Calculated properties

r2SCAN+U predicts that CrP2O6 in C2/c has a cell volume per atom of 11.9 Å^3/atom.
r²SCAN predicts that Y2Ni4AlSi3 in P-4m2 has a cell volume per atom of 15.0 Å^3/atom.
r²SCAN predicts that Sc3CO2 in C2/c has a cell volume per atom of 11.5 Å^3/atom.
r2SCAN+rVV10 predicts that LiNdOTe in P4/nmm has a cell volume per atom of 20.6 Å^3/atom.